Within GGA-PBE, In2GaSb3 (I-4m2) (remark: without LO-TO splitting) is found to have a top optical phonon of 192 cm⁻¹.
A freestanding sheet of HfBr<sub>2</sub> (hafnium dibromide) was studied in WC, where its mean electron mass equals 0.39 electron masses.
gray tin (tin) (-0.5% biaxial strain in the (001) plane) was studied in MACE-MPA-0 (machine-learned potential), where its energy relative to the unstrained cell equals 0.235 meV/atom and its mean in-plane stress, positive in tension equals -0.211 GPa.
Within PET-MAD-S 1.6 (machine-learned potential), Ta<sub>2</sub>NbWAl<sub>12</sub> (No. 47) is found to have a volume of 15.4 Å³ per atom.
Within PBE+D3, AgCuAl2S4 (I-4) is found to have an energy of formation of -0.91 eV per atom.
ScInGeS (P3m1) was studied in vdW-DF-cx, where its density of states within about 0.2 eV of the Fermi level equals 0.227 states/eV per atom and its mean Fermi velocity equals 2.811 10⁵ m/s.
NaSnS<sub>2</sub> (No. 74) was studied in GGA-PBE (remark: doubtful: it includes the strain energy of another functional's geometry), where its energy relative to the R-3m order equals -1.568 meV/atom.
Within PET-OMat-S (machine-learned potential), MnCoPtPd (No. 25) is found to have a volume of 14.1 Å³ per atom.